formula; space group; case; functional; remark; result
monoclinic Ru3Pd2Ni3Ge8; Pm; Ge_{Ni}^{×} (site 2 of 3), supercell size: 32 atoms; r2SCAN-L; -; electronic density of states near the Fermi level (within about 0.4 eV) 0.383 states/eV per atom
triclinic AgIrAu10; P-1; -; SevenNet-0 (machine-learned potential); -; E_f 0.10 eV per atom
rhombohedral SnSb2Te4; R-3m; As_{Sn}, sublattice concentration 1/4; PBEsol; doubtful: it includes the strain energy of another functional's geometry; energy of substitution 1.16 eV
orthorhombic Hf2Zr4GaSb2; Amm2; -; HSE06; -; computed electronic band gap 0.00 eV
tetragonal Cs2RhF4Cl2; I4/mmm; -; r2SCAN+D3(BJ)-ATM; -; E_f -2.17 eV per atom
monoclinic Hf5Zr2N2; C2/m; O_{N}, sublattice concentration 1/8; vdW-DF2; doubtful: it includes the strain energy of another functional's geometry; energy of substitution -2.18 eV
triclinic CuTiO3; P-1; -; PBEsol+U; -; largest local spin magnetic moment μ_spin 0.734 Bohr magnetons
orthorhombic WSiGe; Amm2; -; r2SCAN; -; mean separation ⟨d⟩ between germanium and its 10 closest neighbors 2.694 angstrom
monoclinic NbMoS3Se; Cm; -; rVV10; -; "electronic density of states near the Fermi level (within about 0.4 eV) 0.419 states/eV per atom; spin polarisation near the Fermi level 0.62 %; largest local spin magnetic moment μ_spin 0.173 Bohr magnetons"
tetragonal BaCuAs (100) surface; I4_1md; 4.4-Å-thick slab; rev-vdW-DF2; -; computed electronic band gap 0.15 eV
rhombohedral Tl2HgGeBr6; R3; Pt_{Tl} (site 1 of 2), sublattice concentration 1/6; r2SCAN; -; "cell spin magnetic moment 1 Bohr magnetons; largest local spin magnetic moment μ_spin 0.505 Bohr magnetons"
tetragonal Zr3Pd4Sb4; I-42m; Vac_{Zr}^{×} (site 2 of 2), supercell size: 33 atoms; r2SCAN; -; "mean outward displacement of first-shell atoms from the defect site -0.008 angstrom; greatest distance moved by any host atom 0.071 angstrom"
tetragonal Mn5Fe2Ni3 (110) surface; P4/mmm; 4.0-Å-thick slab; HSE06; doubtful: it includes the strain energy of another functional's geometry; γ_surf 1.29 J m-2
Sr3Zr2RuO9; P4/mmm; neutral O interstitial, 30-atom cell; r2SCAN+D3(BJ)-ATM; -; "electronic density of states near the Fermi level (within about 0.4 eV) 0.143 states/eV per atom; spin polarisation near the Fermi level -83.50 %; cell spin magnetic moment 6.093 Bohr magnetons; largest local spin magnetic moment μ_spin 1.261 Bohr magnetons"
Pt3In2; P63/mmc; Hg substituting for In (site 2 of 3), 1 in 16; r2SCAN; doubtful; energy of substitution 1.40 eV
tetragonal SrRuIrGa2 (100) surface; I-4m2; 10.6-Å-thick slab; HSE06; -; electronic density of states near the Fermi level (within about 0.2 eV) 0.409 states/eV per atom